Calculated properties

According to derived from HSE06, and from the study of doping limits (r2SCAN+rVV10, against HSE06's band edges), Li4CdGe2Te2Se5 (P1, #1) has a span between the two doping limits of 0.59 eV.
According to derived from HSE06, and from the study of doping limits (r2SCAN, against HSE06's band edges), Tl2HfO3 (Pnma, #62) has a span between the two doping limits of 1.74 eV.
According to derived from HSE06, and from the study of doping limits (r2SCAN, against HSE06's band edges), Li4Mg2GeSi3Te4S8 (P1, #1) has a span between the two doping limits of 0.52 eV.
According to derived from HSE06, and from the study of doping limits (r2SCAN, against HSE06's band edges), Sc2S3 (scandium(III) sulfide) (Fddd, #70) has a span between the two doping limits of 2.04 eV.
According to derived from HSE06, and from the study of doping limits (r2SCAN+rVV10, against HSE06's band edges), wurtzite-derived Mg2SbN3 has a span between the two doping limits of 2.51 eV.
According to derived from HSE06, and from the study of doping limits (r2SCAN+rVV10, against HSE06's band edges), Li4CdSi2Te3Se4 (C2) has a span between the two doping limits of 0.73 eV.
At the derived from HSE06, and from the study of doping limits (r2SCAN+rVV10, against HSE06's band edges) level, tungstenite (tungsten disulfide) (P63/mmc, #194) shows a span between the two doping limits of 4.88 eV.
According to derived from HSE06, and from the study of doping limits (r2SCAN+rVV10, against HSE06's band edges), BaWS4 (I41/acd, #142) has a span between the two doping limits of 2.08 eV.
According to derived from HSE06, and from the study of doping limits (r2SCAN, against HSE06's band edges), Na4ZnWN4 (I222, #23) has a span between the two doping limits of 1.48 eV.
At the derived from HSE06, and from the study of doping limits (r2SCAN, against HSE06's band edges) level, MgGa2SnN4 (Pc) shows a span between the two doping limits of 0.95 eV.
According to derived from HSE06, and from the study of doping limits (r2SCAN, against HSE06's band edges), hexagonal Al4SiC4 has a span between the two doping limits of -0.09 eV.
According to derived from HSE06, and from the study of doping limits (r2SCAN, against HSE06's band edges), NaMg14GaS16 (I4/mmm, #139) has a span between the two doping limits of 0.61 eV.
At the derived from HSE06, and from the study of doping limits (r2SCAN, against HSE06's band edges) level, Ga(SeH)Se (Cc, #9) shows a span between the two doping limits of 0.73 eV.
According to derived from HSE06, and from the study of doping limits (r2SCAN, against HSE06's band edges), Mg5Ga2Se8 (P2, #3) has a span between the two doping limits of 1.10 eV.
According to derived from HSE06, and from the study of doping limits (r2SCAN+rVV10, against HSE06's band edges), Na4P2Se6 (C2/m) has a span between the two doping limits of 1.53 eV.
According to derived from HSE06, and from the study of doping limits (r2SCAN, against HSE06's band edges), Ca2La2NiO7 (C2, #5) has a span between the two doping limits of 0.74 eV.
According to derived from HSE06, and from the study of doping limits (r2SCAN+rVV10, against HSE06's band edges), MgIn2Te4 (magnesium indium telluride) (I-4, #82) has a span between the two doping limits of 0.78 eV.
At the derived from HSE06, and from the study of doping limits (r2SCAN+rVV10, against HSE06's band edges) level, Sn3O4 (tritin tetroxide) (P21/c, #14) shows a span between the two doping limits of 2.68 eV.
At the derived from HSE06, and from the study of doping limits (r2SCAN, against HSE06's band edges) level, NaMg6GaS8 (Fm-3m, #225) shows a span between the two doping limits of 0.81 eV.
According to derived from HSE06, and from the study of doping limits (r2SCAN+rVV10, against HSE06's band edges), Ca2ScSbN4 (P2/c, #13) has a span between the two doping limits of 0.45 eV.
According to derived from HSE06, and from the study of doping limits (r2SCAN, against HSE06's band edges), Zn2VN3 (Cmc21, #36) has a span between the two doping limits of 1.71 eV.
According to derived from HSE06, and from the study of doping limits (r2SCAN, against HSE06's band edges), MgGa3SnP5 (P1, #1) has a span between the two doping limits of 0.60 eV.
At the derived from HSE06, and from the study of doping limits (r2SCAN, against HSE06's band edges) level, AgScS2 (P3m1) shows a span between the two doping limits of 0.54 eV.
At the derived from HSE06, and from the study of doping limits (r2SCAN+rVV10, against HSE06's band edges) level, CsCdZn3Ga3Al2Te3Se9 (P1, #1) shows a span between the two doping limits of 0.60 eV.
According to derived from HSE06, and from the study of doping limits (r2SCAN+rVV10, against HSE06's band edges), GaAlSbAs (R3m) has a span between the two doping limits of 1.97 eV.
According to derived from HSE06, and from the study of doping limits (r2SCAN, against HSE06's band edges), Zn2PtO4 (Cmm2, #35) has a span between the two doping limits of 1.34 eV.
At the derived from HSE06, and from the study of doping limits (r2SCAN+rVV10, against HSE06's band edges) level, CsLa2AgTe4 (P21/c, #14) shows a span between the two doping limits of 0.52 eV.
At the derived from HSE06, and from the study of doping limits (r2SCAN, against HSE06's band edges) level, Li2MgSiTe2Se2 (Pc) shows a span between the two doping limits of 0.74 eV.
According to derived from HSE06, and from the study of doping limits (r2SCAN, against HSE06's band edges), Cd4ZnS5 (R3m, #160) has a span between the two doping limits of 2.74 eV.
According to derived from HSE06, and from the study of doping limits (r2SCAN+rVV10, against HSE06's band edges), LiCu4Mg9BeGa5Te20 (I-4, #82) has a span between the two doping limits of 0.51 eV.
According to derived from HSE06, and from the study of doping limits (r2SCAN, against HSE06's band edges), AlSi10C12P (P3, #143) has a span between the two doping limits of 0.99 eV.
According to derived from HSE06, and from the study of doping limits (r2SCAN, against HSE06's band edges), MgAl2GeP4 (I-4) has a span between the two doping limits of 0.34 eV.